First-principles data

Q: What does Stillinger-Weber (force field) give for Hg$_2$Cd$_4$SeTe$_5$ (space group P3m1)?
A: The lowest optical phonon at the zone centre (negative if imaginary) is 22.21 cm⁻¹.

Task: estimate the PET-OMat-S+D3(BJ) (machine-learned potential) result for Ga$_2$Al$_2$BAs$_5$ (space group R3m) (+1% isotropic strain within the (10$\bar{1}$0) plane).
Answer: lowest optical phonon at the zone centre (negative if imaginary) 43.13 cm⁻¹

Q: What does optPBE-vdW give for Y$_2$PtAg (space group Fm$\bar{3}$m)?
A: The lowest optical phonon at the zone centre (negative if imaginary) is 54.85 cm⁻¹.

Task: estimate the r²SCAN result for Sn$_4$PbS$_2$Se$_3$ (space group Imm2) (external pressure of 2 GPa).
Answer: lowest optical phonon at the zone centre (negative if imaginary) -87.31 cm⁻¹

Q: What does r²SCAN give for Ta3PtN (space group Pm-3m) (on the lattice of V3PtN)?
A: The lowest optical phonon at the zone centre (negative if imaginary) is 155.6 cm⁻¹.

Task: estimate the PET-MAD-S 1.6 (machine-learned potential) result for TaRhCu$_2$ (space group I4/mmm).
Answer: lowest optical phonon at the zone centre (negative if imaginary) 135.3 cm⁻¹

Q: What does MACE-MPA-0 (machine-learned potential) give for Ti2VMoN2 (space group Imm2) (-2% uniaxial strain along [001])?
A: The lowest optical phonon at the zone centre (negative if imaginary) is 145.6 cm⁻¹.

Task: estimate the PBEsol result for Sc$_2$In$_2$GaN$_5$ (space group R$\bar{3}$m).
Answer: lowest optical phonon at the zone centre (negative if imaginary) 77.96 cm⁻¹, mean electronic relative permittivity 9.390, long-wavelength refractive index (mean over directions) 3.064 and birefringence (extraordinary less ordinary index) -0.063